{"compound": "Al4 Lu1 Ni1", "space_group": "Cmcm", "system": "r2SCAN structure, axes a < c < b", "method": "r2SCAN + Boltzmann transport with a constant mean free path", "remark": "this method missed its lab check; so anisotropic that a polycrystal's value can lie far from the mean", "apparent carrier density from the size of the mean Hall coefficient at 295 K [×10²² cm⁻³]": 2.87, "Hall mobility at 295 K per nm of mean free path [cm²/(V s)]": 1.32}
{"compound": "B2 ScCd", "space_group": "Pm-3m", "system": "r2SCAN structure", "method": "r2SCAN + Boltzmann transport with a constant mean free path", "remark": "this method missed its lab check", "apparent carrier density from the size of the mean Hall coefficient at 295 K [×10²² cm⁻³]": 4.45, "Hall mobility at 295 K per nm of mean free path [cm²/(V s)]": 1.19}
{"compound": "In3 Zr1", "space_group": "I4/mmm", "system": "r2SCAN structure", "method": "r2SCAN + Boltzmann transport with a constant mean free path", "remark": "this method missed its lab check; the bands' parts of the mean Hall coefficient nearly cancel, so unequal scattering could change even its sign; so anisotropic that a polycrystal's value can lie far from the mean", "apparent carrier density from the size of the mean Hall coefficient at 295 K [×10²² cm⁻³]": 4.62, "Hall mobility at 295 K per nm of mean free path [cm²/(V s)]": 0.602}
{"compound": "HfRuSi", "space_group": "Ima2", "system": "r2SCAN structure, axes c < a < b", "method": "r2SCAN + Boltzmann transport with a constant mean free path", "remark": "this method missed its lab check; so anisotropic that a polycrystal's value can lie far from the mean", "apparent carrier density from the size of the mean Hall coefficient at 295 K [×10²² cm⁻³]": 1.02, "Hall mobility at 295 K per nm of mean free path [cm²/(V s)]": 2.02}
{"compound": "Ag1 P1 Pd5", "space_group": "P4/mmm", "system": "r2SCAN structure", "method": "PBEsol + Boltzmann transport with a constant mean free path", "remark": "the same calculation in r2SCAN missed its lab check", "apparent carrier density from the size of the mean Hall coefficient at 295 K [×10²² cm⁻³]": 4.23, "Hall mobility at 295 K per nm of mean free path [cm²/(V s)]": 1.19}
{"compound": "Cu3Au-type Pt3In", "system": "r2SCAN structure", "method": "LAK + Boltzmann transport with a constant mean free path", "remark": "the same calculation in r2SCAN missed its lab check", "apparent carrier density from the size of the mean Hall coefficient at 295 K [×10²² cm⁻³]": 2.35, "Hall mobility at 295 K per nm of mean free path [cm²/(V s)]": 2.71}
{"compound": "P2 Rh3", "space_group": "P-4m2", "system": "r2SCAN structure", "method": "r2SCAN + Boltzmann transport with a constant mean free path", "remark": "this method missed its lab check; the lattice has imaginary phonons at 295 K in one or more functionals", "apparent carrier density from the size of the mean Hall coefficient at 295 K [×10²² cm⁻³]": 8.04, "Hall mobility at 295 K per nm of mean free path [cm²/(V s)]": 0.505}
{"compound": "Sb3 Se1 Zr5", "space_group": "P6_3/mcm", "system": "r2SCAN structure", "method": "PBEsol + Boltzmann transport with a constant mean free path", "remark": "the same calculation in r2SCAN missed its lab check", "apparent carrier density from the size of the mean Hall coefficient at 295 K [×10²² cm⁻³]": 2.04, "Hall mobility at 295 K per nm of mean free path [cm²/(V s)]": 1.58}
{"compound": "As1 Ni1 Ti1", "space_group": "Pnma", "system": "r2SCAN structure, axes b < a < c", "method": "LAK + Boltzmann transport with a constant mean free path", "remark": "the same calculation in r2SCAN missed its lab check", "apparent carrier density from the size of the mean Hall coefficient at 295 K [×10²² cm⁻³]": 3.91, "Hall mobility at 295 K per nm of mean free path [cm²/(V s)]": 0.754}
{"compound": "rhodium diselenide (RhSe2)", "space_group": "Pnma", "system": "r2SCAN structure, axes b < c < a", "method": "r2SCAN + Boltzmann transport with a constant mean free path", "remark": "this method missed its lab check; it has a gap, or nearly one, in some functional, so may be no metal; the bands' parts of the mean Hall coefficient nearly cancel, so unequal scattering could change even its sign", "apparent carrier density from the size of the mean Hall coefficient at 295 K [×10²² cm⁻³]": 0.217, "Hall mobility at 295 K per nm of mean free path [cm²/(V s)]": 2.05}
{"compound": "dilanthanum tricarbide (La2C3)", "space_group": "I-43d", "system": "r2SCAN structure", "method": "LAK + Boltzmann transport with a constant mean free path", "remark": "the same calculation in r2SCAN missed its lab check", "apparent carrier density from the size of the mean Hall coefficient at 295 K [×10²² cm⁻³]": 7.67, "Hall mobility at 295 K per nm of mean free path [cm²/(V s)]": 0.159}
{"compound": "Pd2Be", "space_group": "I4/mmm", "system": "r2SCAN structure", "method": "r2SCAN + Boltzmann transport with a constant mean free path", "remark": "this method missed its lab check; the bands' parts of the mean Hall coefficient nearly cancel, so unequal scattering could change even its sign", "apparent carrier density from the size of the mean Hall coefficient at 295 K [×10²² cm⁻³]": 23.3, "Hall mobility at 295 K per nm of mean free path [cm²/(V s)]": 0.295}
{"compound": "calcium diantimonide (CaSb2)", "space_group": "P2_1/m", "system": "r2SCAN structure, axes b < a < c", "method": "PBEsol + Boltzmann transport with a constant mean free path", "remark": "the same calculation in r2SCAN missed its lab check; without dispersion, so weakly bound layers or chains may lie too far apart; so anisotropic that a polycrystal's value can lie far from the mean", "apparent carrier density from the size of the mean Hall coefficient at 295 K [×10²² cm⁻³]": 0.727, "Hall mobility at 295 K per nm of mean free path [cm²/(V s)]": 1.73}
{"compound": "9R metallic lithium", "space_group": "R-3m", "system": "r2SCAN structure", "method": "r2SCAN + Boltzmann transport with a constant mean free path", "remark": "this method missed its lab check", "apparent carrier density from the size of the mean Hall coefficient at 295 K [×10²² cm⁻³]": 5.91, "Hall mobility at 295 K per nm of mean free path [cm²/(V s)]": 1.08}
{"compound": "Lu1 Pt1 Sn1", "space_group": "P-62m", "system": "r2SCAN structure", "method": "PBEsol + Boltzmann transport with a constant mean free path", "remark": "the same calculation in r2SCAN missed its lab check; so anisotropic that a polycrystal's value can lie far from the mean", "apparent carrier density from the size of the mean Hall coefficient at 295 K [×10²² cm⁻³]": 0.588, "Hall mobility at 295 K per nm of mean free path [cm²/(V s)]": 4.16}
{"compound": "trigonal BaSi2", "space_group": "P-3m1", "system": "r2SCAN structure", "method": "LAK + Boltzmann transport with a constant mean free path", "remark": "the same calculation in r2SCAN missed its lab check", "apparent carrier density from the size of the mean Hall coefficient at 295 K [×10²² cm⁻³]": 2.49, "Hall mobility at 295 K per nm of mean free path [cm²/(V s)]": 0.773}